First-principles data

crystal & case & functional & remark & result \\
\hline
In-Ga-O in the amorphous phase (In:Ga at. ratio 3:1) & In atom (neighbours O at 2.06, 2.16, 2.23 and 2.27 Å; H at 1.87 Å; nearest metal In at 3.13 Å; 1.87 Å from the defect) at an O vacancy with one H 2.3 Å away (charge -1; as H on metal; the missing O was bonded to 3 In; the metals nearest to the vacant site are In at 1.3 Å, In at 2.0 Å, In at 2.5 Å, In at 3.7 Å and In at 3.8 Å) & HSE06 ΔSCF on r²SCAN geometries & not checked against measurements; a learned potential made the glass; the structure isn't a minimum in HSE06; it may ionize in a larger cell; metals trap two of the electrons, and in HSE06 such forms are almost never as stable as charge +1; without the cell's charged background, about 0.2 eV higher per unit of positive charge & In 3d core-level binding energy shift relative to the In average in the defect-free film 0.05 eV \\
the reactant complex of the gas-phase ligand exchange Ru(EtCp)(dmpd) + AlCl3 → Ru(dmpd)Cl + Al(EtCp)Cl2 & singlet; dmpd: 2,4-dimethylpentadienyl & PBE0-D3(BJ)//ωB97X-D3(BJ) & not checked against measurements & H − H(separated reactants) at 298 K -135.2 kJ mol⁻¹ \\